Calculations on LaTlSiS₄ (P2₁) with r2SCAN+rVV10 yield a b-axis electron effective mass of 0.80 m0, a m_e* at 15° from [10−1] of 0.90 m0 and a [101]-direction electron mass of 1.7 m0.

With r2SCAN+U, we obtain for Co₃NiMgO₈ (R-3m) an electron effective mass in the ab plane of 1.4 m0 and a m_e* along c of 1.6 m0.

With r2SCAN+rVV10, we obtain for PaLa₂K₂S₆ (C2/m) a principal component of the electric field gradient at the potassium site of -1.16 ×10²¹ V/m², an EFG asymmetry parameter η at the K site of 0.12, a K quadrupolar coupling magnitude of 1.68 MHz, a highest ν_NQR(K) of 0.844 MHz, a principal component of the electric field gradient at the lanthanum site of 8.00 ×10²¹ V/m² and an EFG asymmetry parameter η at the La site of 0.04.

With r²SCAN, we obtain for Y2Rh2Ge (C2/c) a Ge quadrupolar coupling magnitude of 25.2 MHz and a highest ν_NQR(Ge) of 4.14 MHz.

Calculations on Ba2AuZn (P4/mmm) with r²SCAN yield a Zn quadrupolar coupling magnitude of 5.06 MHz and a highest ν_NQR(Zn) of 1.52 MHz.

Calculations on RhMg₂₃Y₆ (Fm-3m) with r²SCAN yield a bare plasma frequency ω_pl of 2.27 eV, a √⟨v_F²⟩ of 2.45 ×10⁵ m/s and a product of resistivity and mean free path of 26.2 ×10⁻¹⁶ Ω m².

Calculations on PtPd₉Sb₂ (P4/mmm) with r²SCAN yield a Pd 4d PDOS at E_F (states/eV/Pd atom) of 0.50, a Pt 5d PDOS at E_F (states/eV/Pt atom) of 1.07, a Sb 5s PDOS at E_F (states/eV/Sb atom) of 0.11 and a Sb 5p PDOS at E_F (states/eV/Sb atom) of 0.29.

Calculations on Ga₅InSr₃Ba₂ (P-6m2) with r²SCAN yield a D(E_F) of 0.67 per eV per atom.

Calculations on Au₂AgMg₈ (C2/m) with r²SCAN yield a L* of 93, a CIELAB red-green coordinate a* of 0.00, a b* (CIELAB color) of 1 and a metric chroma C*_ab of 1.

Calculations on Na2Li6PtO6 (R-3) with r2SCAN shifted to the HSE06 gap yield a direct-transition absorption onset at α = 1 × 10⁴ cm⁻¹ of 3.89 eV, a calculated optical absorption onset relative to E_g of 0.09 eV, a direct-transition absorption onset at α = 10 × 10⁴ cm⁻¹ of 4.16 eV, a direct absorption coefficient at 589 nm of 0.00 per μm and a photovoltaic efficiency limit of a 0.5 μm film from direct optical transitions of 0.1 %.

With r²SCAN, we obtain for CrCu₄Se₄ (I-42m) a cell volume per atom of 19 Å³ per atom.

With r²SCAN, we obtain for CaRuO4 (P-1) a compression modulus of 84 GPa.

With r2SCAN+rVV10, we obtain for InSbSe₄ (P2/m) a L* of 60, a CIELAB red-green coordinate a* of 0.00, a b* (CIELAB color) of -5 and a metric chroma C*_ab of 5.

With r²SCAN, we obtain for Al₂Au₂MgLa (P-3m1) an interband contribution to ε_2 at 0.5 eV of 40, an interband contribution to ε_2 at 0.75 eV of 33, an interband contribution to ε_2 at 1 eV of 29, an interband contribution to ε_2 at 1.25 eV of 22, an interband contribution to ε_2 at 1.5 eV of 22 and an interband contribution to ε_2 at 2 eV of 13.

With r²SCAN, we obtain for the 119Sn Mössbauer effect in Sn₂AuAgSc₂ (Pm) a ⟨δ⟩ relative to CaSnO₃ or SnO₂ of 1.66 mm/s.

Calculations on In₄Mg₃La₂ (Cmce) with r²SCAN yield a Re(ε) at 633 nm of -8.5 and an imaginary part of the dielectric function at 633 nm of 22.

With r²SCAN, we obtain for Zn₅Ni (P-62m) a cell volume per atom of 13 Å³ per atom.

Calculations on EuLi₂SiS₄ (I-42m) with r²SCAN yield a principal component of the electric field gradient at the lithium site of 0.189 ×10²¹ V/m², an EFG asymmetry parameter η at the Li site of 0.00, a Li quadrupolar coupling magnitude of 0.183 MHz, a highest ν_NQR(Li) of 0.092 MHz, a principal component of the electric field gradient at the europium site of -2.78 ×10²¹ V/m² and an EFG asymmetry parameter η at the Eu site of 0.00.

With r2SCAN+rVV10, we obtain for ThTl₂Br₄Cl₂ (C2/m) a VB1–VB2 splitting of 0.09 eV.

Calculations on Bi₂SnAs₃ (I4/mmm) with r2SCAN+rVV10 yield an interband contribution to ε_2 at 3 eV of 5.3 and an interband contribution to ε_2 at 5 eV of 1.1.

Calculations on BiFePaO5 (C2/c) with HSE yield a calculated band gap of 2.4 eV.

Calculations on AcYRb₂O₄ (P2/m) with r²SCAN yield a per-atom electron population of the occupied Ac(5f) states of 0.5, a band center ε_5f − E_VBM of occupied Ac states of -1.35 eV, a per-atom electron population of the occupied O(2p) states of 5.0 and a band center ε_2p − E_VBM of occupied O states of -1.40 eV.

With GW (G₀W₀@r2SCAN), we obtain for alpha-AlNaH₄ a calculated minimum vertical gap between the valence and conduction bands of 7.64 eV, a QP renormalization factor Z_VBM of 0.79 and a quasiparticle residue at the bottom of the conduction band of 0.84.

Calculations on Hf₂AcLiN₄ (Cmcm) with r2SCAN+SOC yield a spin splitting of the valence band of 0.00 meV, a valence-band spin-splitting constant of 0.00 eV Å, an energy separation of the spin-split conduction bands of 0.00 meV and a SOC-induced spin-splitting parameter α (conduction band) of 0.00 eV Å.